- gaseous GaFI2, name: fluorodiiodogallium: B2GP-PLYP-D3(BJ)//ωB97X-D3(BJ) (remark: not checked against measurements) adiabatic IP 9.80 eV, electron affinity (adiabatic) 1.97 eV
- gaseous GaCl(NMe2)2, name: chlorobis(dimethylamido)gallium: r2SCAN-D4//ωB97X-D3(BJ) (remark: not checked against measurements) adiabatic IP 7.47 eV, electron affinity (adiabatic) 0.78 eV, first VDE of the corresponding monoanion 1.91 eV
- gaseous TiClI, name: chloroiodotitanium: ωB97M-V//ωB97X-D3(BJ) (remark: not checked against measurements) adiabatic IP 8.08 eV
- gaseous CH3CH2CHNHCH(CH3)CH2CH3: ωB97M-V//ωB97X-D3(BJ) (remark: not checked against measurements) adiabatic IP 4.93 eV
- gaseous NiCl2, name: nickel dichloride: B2GP-PLYP-D3(BJ)//ωB97X-D3(BJ) (remark: not checked against measurements; a ground state's spin is unsure) adiabatic IP 11.43 eV
- gaseous CH2CHCH: ωB97M-V//ωB97X-D3(BJ) (remark: not checked against measurements) adiabatic ionization potential with rearrangement of the cation 7.16 eV
- gaseous Ga(NMe2)3, name: tris(dimethylamido)gallium: PBE0-D3(BJ)//ωB97X-D3(BJ) (remark: not checked against measurements) adiabatic IP 7.15 eV, electron affinity (adiabatic) 0.16 eV, first VDE of the corresponding monoanion 0.98 eV
- gaseous TiF2(NMe2), name: (dimethylamido)difluorotitanium: CCSD(T)//ωB97X-D3(BJ) (remark: not checked against measurements) adiabatic IP 7.41 eV, EA (vertical) 0.45 eV
- gaseous GaF3(CO), name: carbonyltrifluorogallium: PBE0-D3(BJ)//ωB97X-D3(BJ) (remark: not checked against measurements; DFT may falsely share the charge between the ion's pieces) adiabatic ionization energy (AIE) with the cation as a loose complex of fragments 12.14 eV
- gaseous Al(CF3), name: (trifluoromethyl)aluminium: r2SCAN-D4//ωB97X-D3(BJ) adiabatic IP 8.40 eV
- gaseous SO2H2, name: dihydridodioxosulfur: CCSD(T)//ωB97X-D3(BJ) (remark: not checked against measurements; the ion is at best metastable) adiabatic IP 11.82 eV, first VDE of the corresponding monoanion 1.51 eV
- gaseous CHF2CHF, name: 1,2,2-trifluoroethyl radical: r2SCAN-D4//ωB97X-D3(BJ) adiabatic IP 9.40 eV